DFT results

PBEsol gives tetragonal ordered Sn0.5Ge0.5O (space group P4mm, no. 99) a calculated minimum direct energy gap of 1.839 eV. PBE predicts that ScBi2FeO6 (space group R3) (-1% biaxial strain in the (0001) plane) (remark: doubtful) has an average electron effective mass of 3.79 m0. CHGNet 0.3.0 (machine-learned potential) gives rhombohedral tribarium tungstate (Ba3WO6) (space group R-3, no. 148) (-0.8% biaxial strain in the (0001) plane) a total energy per atom referenced to zero strain of 0.643 meV/atom and a ⟨σ_∥⟩ (tension positive) of -0.666 GPa. PBE predicts that MnSnN2 (space group C2/m) has a density of electronic states g(E) within roughly 0.4 eV on either side of the Fermi level of 0.096 states/eV per atom and a max. atomic spin moment m_s of 4.279 μB. PBEsol predicts that orthorhombic PbZrSrBaO6 (space group Pmmm, no. 47) has a frequency of the lowest Γ-point optical mode (negative values denote imaginary frequencies) of -136.5 cm^-1. LDA gives trigonal ordered Ga0.25Al0.75N (space group P3m1, no. 156) (+1.6% uniaxial strain along [0001]) a frequency of the lowest Γ-point optical mode (negative values denote imaginary frequencies) of 130.7 cm^-1. PBE predicts that monoclinic SnTi2Ca3O9 (space group Cm, no. 8) (remark: doubtful) has a hole conductivity effective mass (directional harmonic mean) of 1.562 m0. PBEsol gives rhombohedral magnesium germanium nitride (MgGeN2) (space group R3m, no. 160) a mean atomic volume of 12.0 Å^3/atom. PBE gives PbCuPF (space group P4/mmm) a density of electronic states g(E) within roughly 0.2 eV on either side of the Fermi level of 0.225 states/eV per atom and a Fermi velocity averaged over the Fermi surface of 9.548 10⁵ m/s. PBE gives tetragonal VWO4 (space group I-4m2, no. 119) a formation energy per atom of -2.08 eV/atom. r²SCAN predicts that monoclinic SnZrPb2Se6 (space group Cm, no. 8) (+2.25% shear strain between [100] and [010]) has a hole conductivity effective mass (directional harmonic mean) of 1.130 m0, a total energy per atom referenced to zero strain of 0.576 meV/atom and a τ of 0.239 GPa. LDA+SOC gives hexagonal NbW3S8 (space group P-6m2, no. 187) (+1.5% biaxial strain in the (0001) plane) (remark: doubtful) a density of electronic states g(E) within roughly 0.4 eV on either side of the Fermi level of 0.190 states/eV per atom. GW (G₀W₀@PBE) gives trigonal sulphur (S) (space group P3_221, no. 154) (+1.5% uniaxial strain along [1-100]) a calculated minimum direct energy gap of 3.230 eV. MACE-MPA-0+D3(BJ) (machine-learned potential) gives rhombohedral Al3In2P2As3 (space group R3m, no. 160) (at 2 GPa) a mean atomic volume of 23.1 Å^3/atom. PBE gives Pt2SiGe (space group Pmc21) (+0.75% uniaxial strain along [100]) a length of lattice vector a of 3.712 angstrom, a b of 6.094 angstrom, a unit-cell parameter c of 5.728 angstrom, a volumetric mass density of 12.58 g/cm^3, a mean nearest-neighbour distance of 2.456 angstrom and a shortest Si–neighbor distance in the first coordination shell of 2.413 angstrom. GW (G₀W₀@PBEsol) predicts that GeSiN2O (space group Cm) (-3.6% biaxial strain in the (001) plane) has a calculated minimum direct energy gap of 6.733 eV. PBEsol gives monoclinic SnGeSi2O8 (space group Pm, no. 6) (-2.25% biaxial strain in the (100) plane) a mean atomic volume of 9.1 Å^3/atom. PBE gives rhombohedral sodium indate (NaInO2) (space group R-3m, no. 166) (+0.8% biaxial strain in the (0001) plane) a length of lattice vector a of 3.312 angstrom, a unit-cell parameter c of 16.53 angstrom, a volumetric mass density of 5.386 g/cm^3, a mean nearest-neighbour distance of 2.303 angstrom, a shortest O–neighbor distance in the first coordination shell of 2.244 angstrom and a d_max from O to its first coordination shell of 2.481 angstrom. In experiments on unstrained NaInO2 (CsCl2I type, R-3m), a = 3.235, c = 16.35 Å. PET-OMAD-S+D3(BJ) (machine-learned potential) gives trigonal Al4TeSeS2 (space group P3m1, no. 156) a VRH shear modulus G of 19.76 GPa, a Hill-averaged Young's modulus of 50.26 GPa, a stiffness matrix element C11 of 86.22 GPa, a stiffness matrix element C12 of 27.22 GPa, a stiffness matrix element C13 of 14.44 GPa and a stiffness matrix element C33 of 56.25 GPa. PBE gives Cu2MgHfS4 (space group P-3m1) a formation energy per atom of -0.77 eV/atom. PBE gives TbNi4C (space group P6/mmm) a formation energy per atom of -0.27 eV/atom. PET-MAD-S 1.6 (machine-learned potential) predicts that anatase TiO2 (space group I41/amd) (+3% biaxial strain in the (001) plane, other dimensions held) has a total energy per atom referenced to zero strain of 27.77 meV/atom and a ⟨σ_∥⟩ (tension positive) of 12.05 GPa. PET-MAD-S 1.6 (machine-learned potential) predicts that tetragonal InSc2YP4 (space group I4/mmm, no. 139) has a mean atomic volume of 20.6 Å^3/atom. PBEsol predicts that trigonal CdMgNF (space group P3m1, no. 156) (at 3 GPa) has a length of lattice vector a of 3.471 angstrom, a unit-cell parameter c of 5.661 angstrom, a volumetric mass density of 4.773 g/cm^3, a mean nearest-neighbour distance of 2.025 angstrom, a shortest N–neighbor distance in the first coordination shell of 2.041 angstrom and a d_max from N to its first coordination shell of 2.052 angstrom. HSE06@PBE gives tetragonal AgLuS2 (space group I4_1/amd, no. 141) (+0.8% biaxial strain in the (100) plane) a calculated band gap of 1.72 eV. MACE-MPA-0 (machine-learned potential) predicts that Mg4ZnS5 (space group I4/m) has a bulk elastic modulus of 73 GPa. MEAM (force field) gives orthorhombic Ni2CoFe (space group Pmm2, no. 25) a mean atomic volume of 11.3 Å^3/atom. HSE06@PBE predicts that trigonal Zn3Pb5S7Se (space group P3m1, no. 156) has a calculated minimum direct energy gap of 1.827 eV. PBE predicts that tetragonal In3YTe4 (space group I422, no. 97) has a mean atomic volume of 29.7 Å^3/atom. PBE predicts that tetragonal Al5Ti3 (space group P4/mmm, no. 123) has a volumetric mass density of 3.606 g/cm^3, a mean nearest-neighbour distance of 2.770 angstrom, a length of lattice vector a of 3.917 angstrom, a unit-cell parameter c of 8.357 angstrom and a ⟨d⟩ from the Ti site to its 12 NNs of 2.830 angstrom. optB88-vdW gives monoclinic AlInSe3 (space group Cm, no. 8) (remark: doubtful) a hole conductivity effective mass (directional harmonic mean) of 0.577 m0. r²SCAN predicts that monoclinic Ni3CoGe2Si2 (space group Pm, no. 6) (+0.5% uniaxial strain along [001]) has a mean atomic volume of 12.5 Å^3/atom.